First-principles data

crystal & symmetry & system & functional & remark & result \\
\hline
GaCu4Ge & Imma & Cu-site Pt (next to 7 Cu, 4 Ga and 1 Ge), 12.5% Pt & r2SCAN+D3(BJ) & doubtful: the cells may differ in a second way, such as a distortion that only some of them made, so their differences needn't come from the stated change & near-Fermi-level density of states (DOS, window half-width ≈ 0.4 eV) 0.241 states/eV per atom \\
Ga5NiIr6 & Immm & (001) facet, 12.7 Å film & PBEsol+DMFT & - & largest lasting magnetic moment of any d shell in the paramagnetic regime 0.332 μ_B; instantaneous d-shell moment (maximum over sites) 1.077 μ_B; mass enhancement factor 1.258 \\